DFT results

PBEsol on r²SCAN+rVV10 geometries predicts that a free-standing (011) film of 8 cation layers cut from polar orthorhombic (Pca21) HfO2 (polar axis c, with 3 HF taken up on each face per 37 Å² cell) (remark: not checked against measurements; includes the effect of the field from its faces' net charge; rough, as the bare film leaves this phase) has an average adsorption energy E_ads per HF molecule, referenced to the clean slab (negative if favourable) of -1.593 eV.
r²SCAN on r²SCAN+rVV10 geometries predicts that a slab model of the tetragonal Hf0.5Zr0.5O2 (100) surface (P42/nmc, free-standing, 8 cation layers) (indexed using lattice parameters 3.6, 3.6 and 5.2 Å, alternating planes of hafnium and zirconium, uptake of 2 H2O per 37 Å² cell on each face) (remark: the same calculation in r2SCAN+rVV10 missed its lab check; rough, as the bare film leaves this phase) has an average adsorption energy E_ads per H2O molecule, referenced to the clean slab (negative if favourable) of -1.378 eV.
one-shot HSE06 on r²SCAN+rVV10 orbitals and geometries gives a free-standing ZrO2 slab (parent phase: polar orthorhombic Pca21, orientation: (001), cation layers: 12) (P along [001], double-sided H2O adsorption (2 per face) with 1 H⁺ removed at P+ and re-adsorbed at P−, all per 27 Å² cell) (remark: not checked against measurements; rough, as the bare film leaves this phase) a H2O adsorption energy per cell relative to the bare film (negative = favorable) of -5.087 eV.